DFT results

| compound | case | theory | remark | segregation energy relative to a substitutional site in bulk Rh (negative = favorable segregation) [eV] |
|---|---|---|---|---|
| Ta solute atom in the Σ9 (114)/[1-10] symmetric tilt GB of face-centred cubic Rh | solute on the Rh site 1.1 Å away from the interface plane, boundary area of 1.23 nm² per solute atom | r2SCAN | this method missed its lab check | -0.26 |